DFT (PBEsol) run on Ta2S5 (Pmmn), W substituting for Ta, 1 in 8 finished: mean distance from the doped site to its 5 nearest neighbours = 2.313 Å
r2SCAN meta-GGA run on calcium bismuth niobium oxide Ca2BiNbO6 (Amm2), La replacing Ca, 1 in 8 finished: mean distance from the doped site to its 5 nearest neighbours = 2.372 Å, change in volume per atom = 2.497 %